Simulation summary

| formula | case | functional | remark | forward barrier [eV] | reverse barrier [eV] | reaction energy (final less initial state) [eV] |
|---|---|---|---|---|---|---|
| •Ga≡N3 defect near the Al$_2$O$_3$/Al$_{0.25}$Ga$_{0.75}$N(0001) interface | 0.9 Å into the Al0.25Ga0.75N from interface 1, the Ga face, (0001), of Al0.25Ga0.75N against Al2O3, total charge 0, reaction: Ga• + HCl → Ga-Cl + H | LC-ωPBE | one path at one site in one model; not checked against measurements | 0.07 | 0.64 | -0.57 |